Simulation summary

formula; case; functional; remark; result
gaseous AlMe(NH2)2; name: diamido(methyl)aluminium; r2SCAN-D4//ωB97X-D3(BJ); not checked against measurements; adiabatic ionization energy 8.57 eV
gaseous Al(iPr)2; name: diisopropylaluminium; r2SCAN-D4//ωB97X-D3(BJ); -; adiabatic ionization energy 6.05 eV
gaseous NFCl2; name: dichlorofluoroamine; r2SCAN-D4//ωB97X-D3(BJ); not checked against measurements; "adiabatic ionization energy 10.11 eV; EA_v 0.69 eV; adiabatic electron affinity for forming the anion as weakly bound fragments 2.55 eV"
gaseous GeCl3(NHtBu); name: (tert-butylamino)trichlorogermane; PBE0-D3(BJ)//ωB97X-D3(BJ); "not checked against measurements; the ion is at best metastable"; adiabatic ionization energy 8.60 eV